Calculated properties

W₃VZn₂Cu₂O₁₆ in P2
functional: DFT (r2SCAN)
formation energy from the elements: -1.91 eV/atom

As₂₃Te₂S₂₄Br₂₃(201̄) in P1
functional: r2SCAN+rVV10
E_surf: 0.22 J/m^2

FeNiSb6 in C2/m
functional: DFT (r2SCAN)
average formation energy E_f for a vacancy set: 2.07 eV

Zr₅Sc₃Li₂N₉ in Pm
functional: DFT (r2SCAN)
bulk modulus B: 203 GPa

PtW8O23 in P1
functional: hybrid DFT (HSE06)
calculated energy gap: 1.13 eV

AlGaCs₂Te₄(110) in C2
functional: DFT (r2SCAN)
E_surf: 0.10 J/m^2

LiMgPdSn-type AlCoFeTi(331), nonmagnetic calculation
functional: DFT (r2SCAN)
remark: may be polar
E_surf: 3.27 J/m^2

Ta₄Ti₃Mg₂N₉ in R3̄m
functional: DFT (r2SCAN)
formation energy from the elements: -1.42 eV/atom

Zr₂CCl in R3̄m
functional: r2SCAN+rVV10
net spin moment: 0.00 Bohr magnetons per atom

In₂MgTe₄ in R3̄m
functional: hybrid DFT (HSE06)
calculated energy gap: 0.92 eV

Os₁₀Ta₃Zr₂Sc₅ in I4/mmm
functional: DFT (r2SCAN)
shear elastic modulus: 120 GPa
Young's modulus of elasticity: 307 GPa

Cu₂NiMg₂Si in C2/m
functional: hybrid DFT (HSE06)
formation energy from the elements: -0.30 eV/atom

Bi₂Mg₄CaTe₂ in P3̄m1
functional: hybrid DFT (HSE06)
calculated smallest direct band-gap energy Eg,dir: 1.77 eV

Sc₃Na₆Sb₅Se₁₅ in Cm, nonmagnetic calculation
functional: r2SCAN+rVV10
calculated energy gap: 1.12 eV

KGaGe4Se10 in I-4
functional: r2SCAN+rVV10
net spin moment: 0.00 Bohr magnetons per atom

LuGdCaO₄ in Imma
functional: DFT (r2SCAN)
formation energy from the elements: -3.56 eV/atom